DFT results

1. YNi4Si (Cmmm, orthorhombic), (041) slab, non-spin-polarized: DFT-r2SCAN vacuum work function 3.92 eV
2. SrAu2Al2 (I4/mmm, tetragonal), (001) slab: DFT-r2SCAN vacuum work function 2.02 eV